aminated monoclinic HfO₂(001) surface with 3.8 NH₂ and 3.8 OH groups per nm² (all in bridging sites), reaction O-H* + MoO2Cl2 → O-MoO2Cl* + HCl, 1.06 nm² of surface per supercell / r2SCAN+rVV10 (remark: the saddle may be that of another motion; the slab has a lower form) / Bader charge on the reacting H atom in the transition state: 0.62 e / Bader charge on the reacting Mo atom in the transition state: 2.47 e / Bader charge on the reacting Cl atom in the transition state: -0.47 e